Simulation summary

Task: estimate the r2SCAN+D3(BJ) result for carbon disulphide [#136] (at 1.5 GPa).
Answer: mean atomic volume 22.9 Å³/atom

Task: estimate the MACE-MPA-0 (machine-learned potential) result for ScTi5Fe4Cu2 [I4/mmm].
Answer: wavenumber of the lowest-lying optical phonon at the Brillouin zone centre (negative if imaginary) 92.40 cm⁻¹

Task: estimate the M06-2X result for C4H3FeO4P [#9].
Answer: calculated bandgap 7.51 eV

Q: What does HSE06 give for Co2Ag2Rh3 intermetallic [#8] (on the lattice of Co2Ag2Cu3)?
A: The calculated bandgap is 0.00 eV.

Task: estimate the r²SCAN result for Ti2Pd3NiGe3 [Amm2] (+3% biaxial strain in the (001) plane).
Answer: cell length a 3.817 Å, b lattice parameter 11.63 Å, lattice constant c 6.333 Å, mass density 8.170 g/cm^3, avg. NN distance rNN 2.514 Å and shortest Ge nearest-neighbour distance 2.441 Å

Q: What does SevenNet-l3i5 (machine-learned potential) give for SrCu2SbF8 [P-1]?
A: The bulk modulus B is 46 GPa.

Task: estimate the HSE06 result for Fe3Co6Ni2Pd4 intermetallic [#1].
Answer: highest spin moment of any atom 3.282 μB

Q: What does optB88-vdW give for ordered Nb2.5Ta0.5W2 [#123]?
A: The density of states within about 0.2 eV of the Fermi energy is 0.798 states/eV per atom.

Q: What does r²SCAN give for potassium lithium niobium oxide (K3Li2Nb5O15) [#127] (-1.5% biaxial strain in the (110) plane)?
A: The mean atomic volume is 12.5 Å³/atom.

Task: estimate the HSE06 result for potassium peroxide [#64] (-0.75% uniaxial strain along [100]).
Answer: electron band mass 1.08 m_0

Q: What does r2SCAN50 give for cesium indium chromium bromide (Cs2InCrBr6) [#225] (remark: not the ground state)?
A: The calculated bandgap is 3.73 eV.

Task: estimate the BEEF-vdW result for GeSb2Te4 [R3m].
Answer: mean atomic volume 34.1 Å³/atom